crystal  case  method  remark  zero-point-corrected log10 of the reverse reaction rate in s⁻¹ at 125 °C  zero-point-corrected log10 of the reverse reaction rate in s⁻¹ at 400 °C
dangling bond of a carbon antisite (top-layer silicon site, bonded to three carbon atoms) near the polar-face 4H-SiC–SiO2 interface of model 4  0.9 Å into the 4H-SiC from interface 1, the Si face, (0001), of 4H-SiC against SiO2, total charge +1, reaction: C-H + H on an anion → bare C + H2  HSE06 + transition-state theory with a kT/h prefactor  one path at one site in one model; this method missed its lab check  0.9  6.0
threefold-coordinated Si atom with one dangling bond and three Si neighbours, near the interface between SiO2 and Si(001) (model no. 3)  0.8 Å into the Si from interface 2, total charge -1, reaction: Si-H + H in a bond of the channel → bare Si + H2  r²SCAN + transition-state theory with a kT/h prefactor  one path at one site in one model; the bonds that change differ from those named; the products have a lower arrangement; the same calculation in HSE06 missed its lab check  8.7  10.6
missing O atom near the interface of amorphous HfO2 with amorphous InGaZnO4  1.5 Å into the amorphous HfO2 from interface 2, total charge 0, reaction: the O vacancy + H2 → 2 H on its cations  r²SCAN+rVV10 + transition-state theory with a kT/h prefactor  one path at one site in one model; not checked against measurements  0.5  5.8
missing O atom near the interface of amorphous Al2O3 with amorphous InGa3Zn2O8  2.6 Å into the amorphous InGa3Zn2O8 from interface 1, total charge +1, reaction: H in the O vacancy → the vacancy + H on a nearby anion  HISS + transition-state theory with a kT/h prefactor  one path at one site in one model; the products have a lower arrangement; not checked against measurements  3.4  7.5